Calculated properties

DFT (r2SCAN) predicts that a (001) film of Ag (about 12 Å thick, with Cu for the outermost Ag) has a work function of 4.3 eV.